Y4Si3Ge5 in C2 by r2SCAN → formation energy -0.56 eV/atom
Cd2YSnN in P4/mmm by PET-OMat-S (machine-learned potential) → volume 21.1 Å³/atom
Ti4ZnPd in Cmmm by PBEsol (remark: doubtful: the average over energy may be far from the value at the Fermi level itself, and can even change the other way) → density of states within about 0.2 eV of the Fermi level 0.652 states/eV per atom
BaGe3Si in I4mm by SCAN → computed band gap 0.00 eV
La3TaO7 in C2221 by GW (G₀W₀@PBEsol) → computed smallest direct gap 5.590 eV; vs measured: La3TaO7 (orthorhombic weberite, Cmcm): band gap 4.6 eV
Au6LiAg in Cmmm by r2SCAN+SOC → volume 16.8 Å³/atom
NbW5Mo2 in I4/mmm by HSE06 → volume 15.9 Å³/atom
CdZn3Se2Te2 in R3m, uniaxial strain ∥ [11-20]: +1.5% by HSE06 → lattice constant a 4.251 Å, lattice constant c 42.00 Å, density 5.415 g/cm³, mean distance to the nearest neighbour 2.564 Å, shortest distance from Te to its first shell of neighbours 2.633 Å, longest distance from Te to its first shell of neighbours 2.758 Å
GaNbO4 in F-43m by PBEsol (remark: doubtful) → hole mass (harmonic mean over directions) 3.776 m_e
CsKLi2Se2 in P4mm by LDA → hole mass (harmonic mean over directions) 0.820 m_e
HfRh4Zn2Si in P4/mmm by SCAN → formation energy -0.87 eV/atom
KInP2S6 in Imm2 by PBEsol → formation energy -0.48 eV/atom
RuCoNiAl3 in P4mm, +2% biaxial strain in the (110) plane, other dimensions held by PBEsol → computed band gap 0.00 eV
TiTaMo6 in Amm2 by r2SCAN → volume 15.8 Å³/atom
LiInTe2 in P3m1 by r2SCAN → formation energy -0.66 eV/atom
Nb2TaVC2 in Cm by HSE06 → computed band gap 0.00 eV
Lu6Al2O in Fm-3m by r2SCAN → formation energy -0.86 eV/atom
ZnGeN2 in I-42d by WC → hole mass (harmonic mean over directions) 0.402 m_e
CsNa2InCl6 in R3 by PBEsol → lowest optical phonon at the zone centre (negative if imaginary) 27.87 cm⁻¹, mean electronic relative permittivity 2.800, long-wavelength refractive index (mean over directions) 1.673, birefringence (extraordinary less ordinary index) -0.009
Al3NPAs in Imm2 by PBEsol (remark: doubtful) → hole mass (harmonic mean over directions) 0.316 m_e
Tl3TeBr in C2/m by HSE06 → lowest optical phonon at the zone centre (negative if imaginary) 13.20 cm⁻¹
RhIr2 in I4/mmm by PBEsol → resistivity from phonons at 300 K (in the basal plane) 4.787 μΩ cm, resistivity from phonons at 300 K (along c) 5.731 μΩ cm, electron-phonon coupling constant λ 0.371, electrons' mean free path at 300 K 8.840 nm
Rh2Fe3 in I4/mmm by r2SCAN → volume 13.1 Å³/atom
GeF4 in I-43m by r2SCAN+D3(BJ) (remark: without LO-TO splitting) → highest zone-center phonon frequency 753 cm-1